First-principles data

At the BEEF-vdW level, Mo₃NbTi₄N₄ [I4mm, No. 107] (remark: doubtful: the cells may differ in a second way, such as a distortion that only some of them made, so their differences needn't come from the stated change) shows an energy of mixing from TiMoN and TiNbN in the P4/nmm structure of 22.22 meV/atom.

According to AM05, Ti2NbMoN2 [P4mm] (remark: doubtful: it includes the strain energy of another functional's geometry) has an energy of mixing from TiMoN and TiNbN in the P4/nmm structure of 47.44 meV/atom.

At the r2SCAN meta-GGA level, MoNb₃Ti₄N₄ [I4mm, No. 107] (remark: doubtful: the cell and its end members may not have kept one structure) shows an energy of mixing from TiMoN and TiNbN in the P4/nmm structure of 66.78 meV/atom.